Sn migration by the interstitial mechanism in TiTaN2 (space group I41/amd) (an ordered alloy) was studied in r2SCAN (remark: not checked against measurements), where its migration energy along [100] equals 1.51 eV, its migration barrier in all three dimensions equals 1.53 eV, its solution energy at the highest saddle point, relative to bulk Sn equals 14.28 eV, its true interstitial energy above the ground-state configuration on a host lattice site equals 0.34 eV and its Em for the direct interstitial mechanism, solute never residing on a host site equals 1.99 eV. Au_i migration in orthorhombic TiSi (space group No. 62) (axes b < c < a) was studied in RPBE on r2SCAN geometries (remark: not checked against measurements), where its migration energy along [010] equals 1.99 eV, its migration barrier in all three dimensions equals 2.37 eV, its solution energy at the highest saddle point, relative to bulk Au equals 6.05 eV, its true interstitial energy above the ground-state configuration on a host lattice site equals 0.50 eV and its Em for the direct interstitial mechanism, solute never residing on a host site equals 1.50 eV.